Crystal, Symmetry, Case, Theory, Result
BaIn2Te2Se2, "Cccm, orthorhombic", absolute temperature 300 K, r2SCAN+rVV10, a-axis lattice thermal conductivity 2.0 W/m-K; b-direction phonon thermal conductivity kph 1.2 W/m-K; κph ∥ c 1.1 W/m-K
Zn2SiO4-V, -, absolute temperature 300 K, r2SCAN, a-axis lattice thermal conductivity 6.0 W/m-K; b-direction phonon thermal conductivity kph 4.7 W/m-K; κph ∥ c 4.0 W/m-K
Th2N2Se, "P-3m1, trigonal", absolute temperature 600 K, r2SCAN, lattice contribution to the thermal conductivity 7.1 W/m-K; lattice contribution to thermal conductivity in the isotopically pure limit 7.2 W/m-K; κL at 100 nm grain size 5.1 W/m-K; lattice contribution to the thermal diffusivity 3.6 mm²/s; constant-volume heat capacity 1.95 MJ/(m³ K); heat-capacity-weighted phonon–phonon linewidth in per cent of frequency 1.7
Ca3IrO6 (calcium iridium oxide), "R-3, rhombohedral", absolute temperature 300 K, r2SCAN, lattice contribution to the thermal conductivity 7.5 W/m-K; lattice contribution to thermal conductivity in the isotopically pure limit 7.5 W/m-K; κL at 100 nm grain size 4.3 W/m-K; lattice contribution to the thermal diffusivity 3.2 mm²/s; constant-volume heat capacity 2.36 MJ/(m³ K); heat-capacity-weighted phonon–phonon linewidth in per cent of frequency 1.5
BaBiO2I, "Cmcm, orthorhombic", absolute temperature 600 K, r2SCAN, a-axis lattice thermal conductivity 1.4 W/m-K; b-direction phonon thermal conductivity kph 0.48 W/m-K; κph ∥ c 2.3 W/m-K
Bi4SnSe7 (bismuth tin selenide), "P-3m1, trigonal", absolute temperature 300 K, r2SCAN+rVV10, lattice contribution to the thermal conductivity 1.3 W/m-K; lattice contribution to thermal conductivity in the isotopically pure limit 1.3 W/m-K; κL at 100 nm grain size 1.0 W/m-K; lattice contribution to the thermal diffusivity 0.95 mm²/s; constant-volume heat capacity 1.41 MJ/(m³ K); heat-capacity-weighted phonon–phonon linewidth in per cent of frequency 4.7
MgAsS3, "C2/m, monoclinic", absolute temperature 600 K, r2SCAN+rVV10, lattice contribution to the thermal conductivity 3.3 W/m-K; lattice contribution to thermal conductivity in the isotopically pure limit 3.3 W/m-K; κL at 100 nm grain size 2.4 W/m-K; lattice contribution to the thermal diffusivity 1.8 mm²/s; constant-volume heat capacity 1.84 MJ/(m³ K); heat-capacity-weighted phonon–phonon linewidth in per cent of frequency 3.4
Ba2P2S6, "P21/c, monoclinic", absolute temperature 300 K, r2SCAN+rVV10, lattice contribution to the thermal conductivity 1.4 W/m-K; lattice contribution to thermal conductivity in the isotopically pure limit 1.4 W/m-K; κL at 100 nm grain size 0.96 W/m-K; lattice contribution to the thermal diffusivity 1.0 mm²/s; constant-volume heat capacity 1.41 MJ/(m³ K); heat-capacity-weighted phonon–phonon linewidth in per cent of frequency 2.3